DFT (PBE) predicts that VTaO5 (I4mm, no. 107) has a lattice constant a of 5.137 Å, a c of 9.215 Å, a theoretical density of 4.259 g cm⁻³ and an average nearest-neighbor distance of 1.814 Å.